Simulation summary

In the lab, Mg2SiO4 (forsterite, Pnma) shows a band gap of 8.8 eV (298 K, approximate value). With HISS, we obtain for Mg2SiO4 (I-42d) a theoretical largest E$_g$ near the Fermi energy of 7.303 eV and a theoretical highest occupied to lowest unoccupied eigenvalue gap of 7.303 eV. Calculations on a Pb-on-In substitution (site 5 of 7) in In$_7$P$_6$Sb (No. 8) (1 in 21) with r²SCAN+rVV10 (remark: doubtful: it includes the strain energy of another functional's geometry) yield an energy of substitution of 1.41 eV. With r²SCAN+D3(BJ), we obtain for Ti$_3$S$_5$Te (No. 156) a lattice parameter a of 3.454 Å and a c-axis lattice parameter of 17.70 Å. With DFT (r2SCAN), we obtain for YbMgGe (100) (No. 62) (14.4 Å film) a specific surface energy of 1.02 J m⁻². Calculations on an isolated sheet of HfSSe (No. 12) (1 layer) with r²SCAN+D3(BJ) yield a harmonic average of the effective mass of holes over crystal directions of 0.208 mₑ. With Stillinger-Weber (force field), we obtain for Hg$_2$SSe (No. 122) an average volume per atom of 26.6 A^3/atom. With WC, we obtain for a Sn-on-Si substitution in wurtzite-stannite Cu$_2$HgSiSe$_4$ (1 in 4) (remark: doubtful: it includes the strain energy of another functional's geometry) an energy of substitution of 0.32 eV. With DFT-PBEsol, we obtain for TiCu$_3$Ni$_2$ (No. 160) an average volume per atom of 11.9 A^3/atom. With DFT-PBEsol, we obtain for a neutral Mg vacancy in Mg3Rh3Ge (R-3m) (28-atom cell) a density of electronic states g(E) within roughly 0.4 eV on either side of the Fermi level of 0.302 states/eV per atom. With hybrid DFT (HSE06), we obtain for Ga2BP3 (P3m1) a theoretical largest E$_g$ near the Fermi energy of 1.617 eV and a theoretical highest occupied to lowest unoccupied eigenvalue gap of 1.617 eV. With DFT (LDA), we obtain for MnPdNiGa (I-4m2) a net magnetization of 1.00 Bohr magnetons per atom. Calculations on CuHg$_2$AlS$_4$ (No. 82) with hybrid DFT (HSE06) (remark: doubtful: the differences between the cells may be largely numerical noise or rounding) yield a compression modulus of 63 GPa. Calculations on Mg$_2$ZrTi (110) (No. 99) (4.2 Å film) with DFT-PBEsol yield a specific surface energy of 1.27 J m⁻². With DFT (r2SCAN), we obtain for Be substituting for Al (site 3 of 4) in Al4PAs3 (Pmn21) (1 in 16) an energy of substitution of 1.78 eV. With DFT-PBEsol, we obtain for ScZrTaO$_6$ (100) (No. 102) (7.2 Å film) a valence band maximum below the vacuum level of 7.61 eV. With AM05, we obtain for a neutral vacancy on the Sb sublattice (4-fold site) in Ba$_2$Pd$_4$GaSb$_3$ (No. 115) (30-atom cell) a density of electronic states g(E) within roughly 0.4 eV on either side of the Fermi level of 0.591 states/eV per atom. Calculations on the (001) surface of Fe2Pd6Ag (C2/m) (7.6 Å film) with PET-OMat-S (machine-learned potential) yield a specific surface energy of 1.73 J m⁻². With DFT (r2SCAN), we obtain for Ag$_2$Cu$_5$ (11$\bar{2}$0) (No. 166) (5.3 Å film) a specific surface energy of 1.34 J m⁻². With HSE06+D3(BJ), we obtain for a neutral vacancy on the Se sublattice (site 2 of 3) in WSe$_6$ICl$_6$ (No. 2) (28-atom cell) (remark: doubtful: the run may have ended in a false, metastable or unconverged electronic or spin state) a density of electronic states g(E) within roughly 0.4 eV on either side of the Fermi level of 0.316 states/eV per atom. With DFT (r2SCAN), we obtain for Mg substituting for Co in Heusler NbCo2Al (Fm-3m) (6.25% Mg) a density of electronic states g(E) within roughly 0.4 eV on either side of the Fermi level of 0.230 states/eV per atom, a spin polarisation of the electronic states near the Fermi level of 71.17 %, a net μ$_{spin}$ per cell of 15 Bohr magnetons and a maximum atom-resolved spin moment of 1.292 Bohr magnetons. With DFT (LDA), we obtain for Zn$_2$CuAl$_2$Te$_6$ (No. 1) (remark: doubtful: it includes the strain energy of another functional's geometry) a ΔH$_f$ of -0.21 eV/atom. Calculations on MgLaPdSi$_2$ (100) (No. 119) (6.3 Å film) with r²SCAN+D3(BJ)-ATM+SOC yield a density of electronic states g(E) within roughly 0.2 eV on either side of the Fermi level of 0.633 states/eV per atom. With AK13, we obtain for Y substituting for Sr in SrSiO3 (Pm-3m) (1 in 8) (remark: doubtful) a net μ$_{spin}$ per cell of 0.408 Bohr magnetons and a maximum atom-resolved spin moment of 0.042 Bohr magnetons. Calculations on Co substituting for Mn (site 1 of 2) in BiInMn2O6 (R3) (1 in 8) with r²SCAN+rVV10 yield a theoretical highest occupied to lowest unoccupied eigenvalue gap of 0.000 eV. Experiment gives undoped Zn2GeO4 (R-3) a band gap of 4.9 eV (300 K). Calculations on a neutral Ge vacancy in Zn2GeO4 (R-3) (42-atom cell) with DFT (LDA) yield a theoretical largest E$_g$ near the Fermi energy of 0.663 eV and a theoretical highest occupied to lowest unoccupied eigenvalue gap of 0.663 eV. Calculations on a neutral Al antisite on the Mn site in MnPdAl$_2$ (No. 123) (32-atom cell) with DFT (r2SCAN) yield a mean outward relaxation of the nearest neighbours around the defect of 0.011 Å and a largest displacement of a host atom of 0.128 Å. Calculations on Cu$_3$BiSe$_4$ (No. 25) with OFR2 yield a density of electronic states g(E) within roughly 0.4 eV on either side of the Fermi level of 0.626 states/eV per atom. With mBEEF, we obtain for Mg$_8$SiSn$_3$ (No. 221) a theoretical highest occupied to lowest unoccupied eigenvalue gap of 0.179 eV. Calculations on a neutral vacancy on the Ti sublattice in Ti$_2$CrRh (No. 123) (32-atom cell, from the pure elements) with r²SCAN+rVV10 yield a formation energy E$_f$ of 2.45 eV. With r²SCAN+SOC, we obtain for Rh$_8$Sn (100) (No. 139) (8.1 Å film) a specific surface energy of 2.36 J m⁻². Calculations on Mg$_2$Eu (10$\bar{1}$0) (No. 194) (5.4 Å film) with DFT-PBEsol yield a theoretical E$_g$ of 0.00 eV. Calculations on a Sn-on-Sb substitution in Sr$_2$Pd$_4$P$_3$Sb (No. 115) (1 in 4) with WC (remark: doubtful: it includes the strain energy of another functional's geometry) yield an energy of substitution of -0.04 eV.